Simulation summary

interface between Sc(0001) and SrF2(111) | r²SCAN+rVV10 with HSE06 band edges | n-type Schottky barrier: 1.29 eV
Zr on a BeTe(001) substrate | r²SCAN with HSE06 band edges (remark: this method failed a lab check: a barrier's change between two contacts on one III–V crystal; this method failed a lab check: a barrier's change between two nitrides or other such compounds on Si or Ge) | n-type Schottky barrier: 1.89 eV | p-type Schottky barrier: 0.522 eV
Ag(111) on TiO2(101) (rutile structure) | r²SCAN+rVV10 with HSE06 band edges | n-type Schottky barrier: 0.435 eV; vs expt.: Ag on TiO2: Schottky barrier for electrons 0.9 eV (film, approximate, after annealing at 250 C in air, I-V)
ZnO(10-10) (P63mc) contacted by ScAs(100) (Fm-3m), lattice match 2 | r²SCAN+rVV10 with HSE06 band edges (remark: this method failed a lab check: a barrier's change between two metals on one substrate) | n-type Schottky barrier: -0.0470 eV | p-type Schottky barrier: 2.57 eV
Sb on a Si(111) substrate | r²SCAN with HSE06 band edges | n-type Schottky barrier: 0.353 eV | p-type Schottky barrier: 0.766 eV; vs expt.: Sb on Si: Schottky barrier for electrons 0.3 eV (100 to 200 K, n-type, polycrystalline contact, (111) and (100) faces, C-V), Schottky barrier for holes 0.6 eV (single crystal, (111) face, p-type Si, Sb thickness in monolayer regime, synchrotron core-level spectroscopy)
BaTe2(112) (I4/mcm) contacted by TaS3(10-2) (P21/m) | r²SCAN+rVV10 with HSE06 band edges (remark: this method failed a lab check: a barrier's change between two metals on one substrate) | n-type Schottky barrier: 1.04 eV | p-type Schottky barrier: 0.0447 eV
Ru2Si on CdSe(000-1) | r²SCAN with HSE06 band edges (remark: this method failed a lab check: a barrier's change between two contacts on one III–V crystal; this method failed a lab check: a barrier's change between two nitrides or other such compounds on Si or Ge) | n-type Schottky barrier: 0.220 eV | p-type Schottky barrier: 1.20 eV
CaO(100) (Fm-3m) contacted by Ba3SnO(100) (Pm-3m) | r²SCAN+rVV10 with HSE06 band edges (remark: this method failed a lab check: a barrier's change between two metals on one substrate) | n-type Schottky barrier: 2.46 eV | p-type Schottky barrier: 2.85 eV
1L-antimonene contacted by VTe2 | r²SCAN+rVV10 with HSE06 band edges (remark: this method failed a lab check: a barrier's change between two contacts, against spectra) | n-type Schottky barrier: 1.24 eV | p-type Schottky barrier: 0.231 eV
Pbcn V2C(110) on Cmcm SnSe(111) | r²SCAN+rVV10 with HSE06 band edges (remark: this method failed a lab check: a barrier's change between two metals on one substrate) | n-type Schottky barrier: 0.0209 eV | p-type Schottky barrier: 0.469 eV
Au on a ZnS(001) substrate | r²SCAN with HSE06 band edges (remark: this method failed a lab check: a barrier's change between two contacts on one III–V crystal; this method failed a lab check: a barrier's change between two nitrides or other such compounds on Si or Ge) | n-type Schottky barrier: 1.67 eV | p-type Schottky barrier: 1.69 eV; vs expt.: Au on ZnS: Schottky barrier for electrons 2 eV (300 K, n-type)
SiZrO4–4H-SiC interface | r²SCAN with hybrid band edges (remark: a learned potential made the glass; this method failed a lab check: barrier for electrons) | CBO (SiZrO4 relative to 4H-SiC): 1.27 eV
CoGa on an InAs(110) substrate | r²SCAN with HSE06 band edges (remark: this method failed a lab check: a barrier's change between two contacts on one III–V crystal; this method failed a lab check: a barrier's change between two nitrides or other such compounds on Si or Ge) | n-type Schottky barrier: -0.405 eV | p-type Schottky barrier: 0.654 eV
SiC(110) (F-43m) contacted by Os(10-10) (P63/mmc) | r²SCAN+rVV10 with HSE06 band edges (remark: this method failed a lab check: a barrier's change between two metals on one substrate) | n-type Schottky barrier: 0.761 eV | p-type Schottky barrier: 1.46 eV
P4/mmm TiAl(001) on P63mc ZnO(10-10) | r²SCAN+rVV10 with HSE06 band edges (remark: this method failed a lab check: a barrier's change between two metals on one substrate) | n-type Schottky barrier: -0.192 eV | p-type Schottky barrier: 2.71 eV
GaS(0001) (P63/mmc) contacted by TiSe2(0001) (P-3m1) | r²SCAN+rVV10 with HSE06 band edges (remark: this method failed a lab check: a barrier's change between two metals on one substrate) | n-type Schottky barrier: 1.64 eV | p-type Schottky barrier: 0.639 eV